missing O atom with H added, near the boundary of amorphous Al2O3 on amorphous InGaZnO4, distance from interface 2 into the amorphous InGaZnO4: 0.7 Å | DFT-HSE06 (remark: one site in one model; a lower structure may be missing; the passivant doesn't stay bonded at the defect; an unsure charge correction; includes a wider rearrangement of the stack; not checked against measurements) | binding energy (positive if bound) relative to interstitial H 4.7 Å into the amorphous InGaZnO4, Fermi level at the VBM of amorphous InGaZnO4 -0.17 eV | H binding energy relative to interstitial H 4.7 Å into a-InGaZnO4, positive if bound, EF at midgap of a-InGaZnO4 -0.17 eV | EB, positive when bound, relative to interstitial H 4.7 Å deep in amorphous InGaZnO4, EF = E_CBM of amorphous InGaZnO4 -0.17 eV